Simulation summary

Interstitial Na paired with a Hf dopant on a Si site in alpha-quartz silicon(IV) oxide (net spin 0 μB at charge +1 and 1 μB at charge 0) was studied in HSE06 + one-dimensional multiphonon theory (remark: one charge is never the lowest (negative U); from an extrapolated curve; near or past the s-wave limit, so it only shows fast capture; such values missed their lab check badly, and real capture can be far faster), where its electron trapping cross-section at 300 K, direct multiphonon mechanism, trap charge +1 before capture equals 1e-12 cm², its electron trapping cross-section at 150 K, direct multiphonon mechanism, trap charge +1 before capture equals 1.2e-12 cm², its electron trapping cross-section at 450 K, direct multiphonon mechanism, trap charge +1 before capture equals 9.1e-13 cm², its electron capture coefficient Cn at 300 K by direct multiphonon capture, initial charge state +1 equals 1.7e-05 cm³/s and its Eσ for electron capture near 300 K, initial charge state q = +1 equals -0.01 eV.
Within rev-vdW-DF2//r2SCAN+rVV10, the reaction GaEt3 → GaEt2* + Et* (dissociative adsorption) on bare monoclinic HfO2(-111) (1.31 nm² cell) (remark: not checked against measurements) is found to have an energy of adsorption before reaction, with negative values for bound states of -1.45 eV, a reaction energy ΔE, separated reactants → product of -1.04 eV and a best-site reaction energy, separated reactants to product (best of the sites found) of -1.24 eV.